Simulation summary

Calculations on Zn_Al-V_Al in wurtzite AlN (charge 0, spin 1, about Cs symmetry, nucleus: Al with 4 N at 1.87 to 1.88 Å, 5.11 Å from the atom with the most spin, mean of 2 alike) with DFT-HSE06 (remark: the ground state is unsure; may be spin-contaminated; the isotropic part lacks core polarization) yield an isotropic ²⁷Al hyperfine coupling a of -14.6 MHz and an axial ²⁷Al hyperfine coupling b (A∥ = a + 2b) of 0.67 MHz.